Computed values

Al2SSeTe (Cc); HSE06 (remark: doubtful: it includes the strain energy of another functional's geometry); enthalpy of mixing ΔH_mix from the Imm2 end members Al2SSe2 and Al2STe2: 9.659 meV/atom